Computed values

Q: What does one-shot HSE06 on r2SCAN+rVV10 orbitals and geometries give for an unsupported (010) thin film of polar orthorhombic HfO2 (space group Pmn21) with a thickness of 5 metal-atom layers (indices based on a 3.4 × 5.1 × 3.8 Å unit cell, bare surfaces) (remark: not checked against measurements; the k-mesh can miss a band edge)?
A: The depth of the bulk conduction band minimum below the higher of the two surface vacuum levels is 3.14 eV and the bulk-referenced electron affinity (lower-vacuum-level side) is 2.48 eV.

Task: estimate the one-shot HSE06 on r2SCAN+rVV10 orbitals and geometries result for a substrate-free ultrathin film of anatase-type TiO2 (parent space group I41/amd, (112) orientation, 6 cation layers) (each face losing 1 O per 29 Å² and gaining 2 F for every O lost) (remark: not checked against measurements; one-shot gaps come out too wide in this compound; the k-mesh can miss a band edge).
Answer: EA (bulk band edge, mean of both faces) 5.42 eV